Computed values

formula & space group & system & functional & remark & result \\
\hline
Hf$_{3}$TiGe$_{7}$TcF$_{32}$ & Cm, No. 8 & (2 0 1)-oriented surface & r2SCAN+rVV10 & may be polar & γ$_{surf}$ 0.2 J m-2 \\
ScMnCo & Imma, No. 74 & - & r2SCAN meta-GGA & - & G-modulus 56 GPa; modulus of elasticity in tension 142 GPa \\
Sc$_{4}$Se$_{3}$SCl$_{4}$ & P2$_{1}$/m, No. 11 & (0 0 1)-oriented surface & r2SCAN+D4 & - & γ$_{surf}$ 0.1 J m-2 \\
Hg2SnS4 & I-4 & - & HSE06 hybrid DFT & - & theoretical energy gap 1.6 eV \\
ordered ZnSe$_{0.25}$S$_{0.75}$ & P3m1, No. 156 & - & r2SCAN+rVV10 & - & ΔE$_{f}$ -0.9 eV per atom \\
NaInTe$_{2}$ & R$\bar{3}$m, No. 166 & - & HSE06 hybrid DFT & - & theoretical energy gap 0.5 eV \\
Fe$_{2}$(SO$_{4}$)$_{3}$ & R$\bar{3}$, No. 148 & ion: H, by: interstitial, directions: 3 & a learned potential (on structures that it relaxed and DFT didn't) & - & 3D migration barrier of interstitial H (machine-learning potential) 0.58 eV \\
Al$_{7}$TiV$_{7}$BO$_{28}$ & P1, No. 1 & - & r2SCANh & - & density ρ 3.60 g cm⁻³; signed distance to the hull of all other phases (positive above) 94 meV atom⁻¹ \\
Ag2CdO(CO3) & Pmma & (111) surface & r2SCAN+rVV10 & perhaps lowered by a distortion & γ$_{surf}$ 0.7 J m-2 \\
K$_{3}$WO$_{5}$ & C2/c, No. 15 & - & r2SCAN+U & - & atomic volume 18 A^3/atom \\
PbMgIn$_{4}$Te$_{4}$I$_{4}$ & P3m1, No. 156 & - & r2SCAN+rVV10 & - & density ρ 5.51 g cm⁻³ \\
Sc$_{3}$GeS$_{2}$ & Immm, No. 71 & - & r2SCAN meta-GGA & - & magnetic moment per atom 0.0 μB per atom \\
Fe5SiB2 & I4/mcm & - & r2SCAN meta-GGA & - & G-modulus 127 GPa; modulus of elasticity in tension 316 GPa \\
YbNiBi$_{2}$ & P4/nmm, No. 129 & - & GGA-PBEsol & - & density ρ 11.64 g cm⁻³; electronic density of states at the Fermi level N(E$_{F}$) 0.65 per eV per atom \\
Sr$_{3}$Ir$_{5}$Te$_{13}$ & C2/m, No. 12 & - & GGA-PBEsol & - & ΔE$_{f}$ -0.6 eV per atom \\
ScWMo$_{2}$ & P4/nmm, No. 129 & - & GGA-PBEsol & - & ΔE$_{f}$ 0.0 eV per atom \\